Crystal, Symmetry, Method, Result
GeO2, I4_1/amd, r²SCAN, electron density-of-states effective mass 0.29 m0; 300 K effective density of conduction-band states N_C 4e+18 cm^-3; E_CB2 − E_CB1 3.05 eV; hole effective mass m_h* 2.8 m0; m_dh* 9.4 m0; 300 K effective density of valence-band states N_V 7.2e+20 cm^-3
HfP2Se6, R3, r²SCAN+rVV10, electron density-of-states effective mass 4.9 m0; 300 K effective density of conduction-band states N_C 2.7e+20 cm^-3; E_CB2 − E_CB1 0.40 eV; hole effective mass m_h* 1.7 m0; m_dh* 5.3 m0; 300 K effective density of valence-band states N_V 3e+20 cm^-3
ZnMnCl6, P-31m, r²SCAN+U+rVV10, electron density-of-states effective mass 20 m0; 300 K effective density of conduction-band states N_C 2.2e+21 cm^-3; energy difference from the first conduction band to the next with the same spin 0.00 eV; hole effective mass m_h* 2.7 m0; m_dh* 4.0 m0; 300 K effective density of valence-band states N_V 2e+20 cm^-3
Rb2PbZn2Se4, C2/m, r²SCAN+rVV10, electron density-of-states effective mass 0.88 m0; 300 K effective density of conduction-band states N_C 2.1e+19 cm^-3; E_CB2 − E_CB1 0.19 eV; hole effective mass m_h* 0.97 m0; m_dh* 2.8 m0; 300 K effective density of valence-band states N_V 1.2e+20 cm^-3
Li4Be3(AsO4)3Cl, P-43n, r²SCAN, electron density-of-states effective mass 0.61 m0; 300 K effective density of conduction-band states N_C 1.2e+19 cm^-3; E_CB2 − E_CB1 1.25 eV; hole effective mass m_h* 16 m0; m_dh* 22 m0; 300 K effective density of valence-band states N_V 2.6e+21 cm^-3
HgRuF5, C2/c, r²SCAN+rVV10, electron density-of-states effective mass 1.8 m0; 300 K effective density of conduction-band states N_C 5.9e+19 cm^-3; energy difference from the first conduction band to the next with the same spin 0.25 eV; hole effective mass m_h* 5.4 m0; m_dh* 11 m0; 300 K effective density of valence-band states N_V 9.3e+20 cm^-3
C14H8CuN8, Cc, r²SCAN+rVV10, electron density-of-states effective mass 15 m0; 300 K effective density of conduction-band states N_C 1.5e+21 cm^-3; energy difference from the first conduction band to the next with the same spin 0.00 eV; exchange splitting between the conduction band minima of the two spin channels 0.95 eV; hole effective mass m_h* 7.9 m0; m_dh* 5.2 m0
AgPdIO6, P-31c, r²SCAN, electron density-of-states effective mass 4.3 m0; 300 K effective density of conduction-band states N_C 2.3e+20 cm^-3; E_CB2 − E_CB1 0.12 eV; hole effective mass m_h* 1.7 m0; m_dh* 3.4 m0; 300 K effective density of valence-band states N_V 1.6e+20 cm^-3
TaO(PO4), Cc, r²SCAN, electron density-of-states effective mass 2.2 m0; 300 K effective density of conduction-band states N_C 8.4e+19 cm^-3; E_CB2 − E_CB1 0.23 eV; hole effective mass m_h* 3.6 m0; m_dh* 9.9 m0; 300 K effective density of valence-band states N_V 7.8e+20 cm^-3
NdPS, Pnma, r²SCAN, electron density-of-states effective mass 0.33 m0; 300 K effective density of conduction-band states N_C 4.7e+18 cm^-3; E_CB2 − E_CB1 0.33 eV; hole effective mass m_h* 2.4 m0; m_dh* 3.2 m0; 300 K effective density of valence-band states N_V 1.5e+20 cm^-3
PbTc(PO4)2, C2/m, r²SCAN, electron density-of-states effective mass 5.1 m0; 300 K effective density of conduction-band states N_C 2.8e+20 cm^-3; energy difference from the first conduction band to the next with the same spin 0.22 eV; hole effective mass m_h* 5.2 m0; m_dh* 6.8 m0; 300 K effective density of valence-band states N_V 4.5e+20 cm^-3
Ag2GeSiS4, Pmn2_1, r²SCAN, electron density-of-states effective mass 1.4 m0; 300 K effective density of conduction-band states N_C 4.2e+19 cm^-3; E_CB2 − E_CB1 0.05 eV; hole effective mass m_h* 0.69 m0; m_dh* 2.0 m0; 300 K effective density of valence-band states N_V 6.9e+19 cm^-3